First-principles data

## PbZnVO4(OH) (Pnma)
r²SCAN results
total magnetic moment per atom: 0.00 Bohr magnetons per atom

## aluminum chloride oxide (Pmmn)
HSE06+D3 results
total magnetic moment per atom: 0.00 Bohr magnetons per atom

## SiPS (Pnna)
HSE06+D3 results
total magnetic moment per atom: 0.00 Bohr magnetons per atom

## lithium monoboride (R$\bar{3}$m)
r2SCAN+rVV10 results
total magnetic moment per atom: 0.00 Bohr magnetons per atom

## La3Ni4 (R-3m)
GGA-PBE results
total magnetic moment per atom: 0.00 Bohr magnetons per atom

## YCuAs2 (I4/mmm)
r²SCAN results
total magnetic moment per atom: 0.00 Bohr magnetons per atom

## TaWSi$_{4}$ (C2/m)
r²SCAN results
total magnetic moment per atom: 0.00 Bohr magnetons per atom

## RaBaPtTe (F$\bar{4}$3m)
r²SCAN results
total magnetic moment per atom: 0.00 Bohr magnetons per atom

## strontium thiocyanate (C2/c)
r²SCAN results
total magnetic moment per atom: 0.00 Bohr magnetons per atom

## cadmium gallium sulfide (P$\bar{4}$m2)
HSE06+D3 results
total magnetic moment per atom: 0.00 Bohr magnetons per atom

## La$_{2}$Ir$_{2}$Al (C2/c)
r²SCAN results
total magnetic moment per atom: 0.00 Bohr magnetons per atom

## Hg$_{2}$PCl$_{2}$ (P2$_{1}$/c)
r²SCAN results
total magnetic moment per atom: 0.00 Bohr magnetons per atom